Calculated properties

| compound | space group | method | remark | energy of mixing from BaWO4 and BaMoO4 in the I41/a structure [meV/atom] |
|---|---|---|---|---|
| Ba2MoWO8 | I-4, tetragonal | WC | doubtful: it includes the strain energy of another functional's geometry | 0.164 |